bare α-Al2O3(0001), surface O atom (bonded to 3 Al, and to Ga of the adsorbate; 0.1 Å below the adsorbate-free surface's top heavy atom) beside intact adsorbed GaEt3, coverage 0.73 per nm²
functional: r2SCAN+rVV10
remark: at best metastable, as a reacted form is lower
shortest bond length O-Al: 1.79 Å
longest bond length O-Al: 1.97 Å
bond length O-Ga (to the adsorbate): 2.02 Å